Calculated properties

monoclinic AlC3Ge3N (Pm, monoclinic) by DFT-r2SCAN -> formation energy -0.05 eV/atom